Simulation summary

Crystal & Case & Functional & Remark & Result \\
\hline
amorphous Al2O3 with 7.2 OH per nm² & reaction O-H* + InMe3 → O-InMe2* + CH4 (InMe3 = trimethylindium) at a full inhibitor layer of aniline (bound by aniline + OH* → C6H6N* + H2O; 4.5 per nm²), less one molecule per cell,, 1.11 nm² cell & rev-vdW-DF2//r2SCAN+rVV10 & not checked against measurements; one patch of a glass that a learned potential made; the slab has a lower form & transition-state energy relative to the separated reactants 0.38 eV; reaction barrier from the adsorbed state 1.35 eV; shift of the transition-state energy by the inhibitor, inhibited less uninhibited surface, each at its best site 1.07 eV; E(adsorbed products) − E(separated reactants) -1.05 eV; reaction energy between isolated reactants and isolated products -1.38 eV \\
clean W(110) & reaction Hf(MeCp)2Me(OMe) → Hf(MeCp)2(OMe)* + Me* (Hf(MeCp)2Me(OMe) = methoxo(methyl)bis(methylcyclopentadienyl)hafnium) at a full inhibitor layer of butanethiol (bound by BuSH → C4H9S* + ½ H2; 6.1 per nm²), less one molecule per cell,, 1.48 nm² periodic slab model & r2SCAN+rVV10 & not checked against measurements; from a constrained structure, not a true saddle; the reference layer relaxed to a lower form & transition-state energy relative to the separated reactants 5.28 eV; reaction barrier from the adsorbed state 6.00 eV; shift of the transition-state energy by the inhibitor, inhibited less uninhibited surface, each at its best site 8.37 eV \\
TiN(111), with a full layer of NH in the places of the next N & reaction N-H* + MoF6 → N-MoF5* + HF, 0.93 nm² cell & optB88-vdW//r2SCAN+rVV10 & r2SCAN+rVV10 missed its lab check on barriers & transition-state energy relative to the separated reactants -0.05 eV \\
bare Cu(110) & reaction HfCl4 → HfCl3* + Cl* at a full inhibitor layer of butanethiol (bound by BuSH → C4H9S* + ½ H2; 5.6 per nm²), less one molecule per cell,, 1.08 nm² cell & r2SCAN+rVV10 & not checked against measurements; the inhibitors move aside, over an unknown barrier; the top may be a constrained point on the way into the layer & transition-state energy relative to the separated reactants 0.51 eV; shift of the transition-state energy by the inhibitor, inhibited less uninhibited surface, each at its best site 2.44 eV \\
amorphous Si3N4 with 4.3 NH2 and 4.3 NH per nm², carrying the product of Ru(PhEt)(Et-chd) → Ru(PhEt)* + Et-chd & reaction Ru(PhEt)* + H2 → Ru(PhEt)(H2) (which leaves the surface, with the co-reactant's H-H bond parted), 1.16 nm² periodic slab model & rev-vdW-DF2//r2SCAN+rVV10 & not checked against measurements; a higher saddle may lie on the way; a lower path may exist; a spin crossing wasn't calculated; its edge-sharing tetrahedra may be unusually reactive; its electronic state is in doubt; one patch of a glass that a learned potential made; the precursor's own reaction is doubtful; the reference surface relaxed to a lower form; the slab has a lower form; the surface rearranged as it relaxed & transition-state energy relative to the separated reactants 0.34 eV \\
amorphous HfO$_2$ bearing 6.7 fluorine atoms per square nanometer & reaction HfCl4 → HfCl3* + Cl*, 1.19 nm² periodic slab model & rev-vdW-DF2//r2SCAN+rVV10 & r2SCAN+rVV10 missed its lab check on barriers; a lower path may exist; an unconfirmed saddle; one patch of a glass that a learned potential made; the saddle may be that of another motion; the slab has a lower form & transition-state energy relative to the separated reactants -0.91 eV \\
Mo(110), with half a layer of O in threefold hollows (2×1) & reaction MoO2Cl2 → MoOCl2* + O* at a full inhibitor layer of butanethiol (bound by BuSH → C4H9S* + ½ H2; 5.0 per nm²), less one molecule per cell,, 1.82 nm² cell & rev-vdW-DF2//r2SCAN+rVV10 & not checked against measurements; from a constrained structure, not a true saddle; the inhibitors move aside, over an unknown barrier; the reference layer relaxed to a lower form; the top may be a constrained point on the way into the layer & transition-state energy relative to the separated reactants 0.21 eV; shift of the transition-state energy by the inhibitor, inhibited less uninhibited surface, each at its best site 2.05 eV \\
clean Ru(0001) & reaction RuO4 → RuO3* + O* at a full inhibitor layer of 1-octanethiol (bound by OctSH → C8H17S* + ½ H2; 5.7 per nm²), less one molecule per cell,, 1.57 nm² periodic slab model & optB88-vdW//r2SCAN+rVV10 & not checked against measurements; from a constrained structure, not a true saddle; the reference layer relaxed to a lower form & transition-state energy relative to the separated reactants -3.89 eV; shift of the transition-state energy by the inhibitor, inhibited less uninhibited surface, each at its best site 0.67 eV \\